Simulation summary

According to DFT (r2SCAN), ThIrSi3 [I4mm] has an electronic DOS in a window of about ±0.4 eV centered on the Fermi energy of 0.357 states/eV per atom.

According to r2SCAN+rVV10, Cr_V in alpha-VSr2O4 (1 in 5) has an electronic DOS in a window of about ±0.4 eV centered on the Fermi energy of 0.199 states/eV per atom, a spin polarization ratio near the Fermi energy of 91.55 %, a total spin moment per cell of 5.997 μ_B and a maximum spin magnetic moment on a single atom of 2.364 μ_B.

According to DFT (r2SCAN), GaAg4Au [Amm2] has a cell length a of 4.722 Å, a lattice parameter b of 2.884 Å and a c of 15.07 Å.

According to rVV10, neutral V_Zr in Pd3Zr2Te10 [P-1] (30-atom cell) has an electronic DOS in a window of about ±0.4 eV centered on the Fermi energy of 0.499 states/eV per atom.

According to DFT (r2SCAN), the (110) surface of V5Cr4Zn [P4/mmm] (8.2 Å film) has a nearest-neighbor distance averaged over all atoms of 2.410 Å, a slab thickness between the outermost nuclei of 6.433 Å and a closest atom–atom distance of 2.330 Å.

According to DFT (r2SCAN), CuPd [R-3m] has an electronic DOS in a window of about ±0.2 eV centered on the Fermi energy of 0.439 states/eV per atom and a mean carrier speed at the Fermi energy of 6.596 10⁵ m/s.

At the DFT-PBEsol level, a slab model of the (110) surface of AuPd2Ca3 (about 7 Å thick, with Ag for the outermost Au) shows an electronic DOS in a window of about ±0.2 eV centered on the Fermi energy of 0.337 states/eV per atom.

According to MACE-MPA-0+D3(BJ) (machine-learned potential), CsTlO2 [R-3m] has a c44 of 22.49 GPa, a ν (Hill average) of 0.369, an aggregate compressional wave velocity VP of 3.506 km s⁻¹, a transverse elastic wave velocity in the polycrystal of 1.599 km s⁻¹ and a Debye temperature ΘD from the average sound velocity of 203.0 K.

At the DFT-PBEsol level, Au_Al in hcp aluminum (1 in 36) shows a ΔE_sub of -0.51 eV.

At the vdW-DF-cx level, the (100) face of InZrSc2 [I4/mmm] (13.1 Å film) shows an electronic DOS in a window of about ±0.2 eV centered on the Fermi energy of 1.618 states/eV per atom.

At the hybrid DFT (HSE06) level, Sb_Sn in stannite-type SnHgCu2Te4 (1 in 4) shows a calculated HOMO-LUMO gap of 0.000 eV.

According to DFT-PBEsol, Ru3MoTi4 [P4/mmm] has an electronic DOS in a window of about ±0.4 eV centered on the Fermi energy of 0.572 states/eV per atom.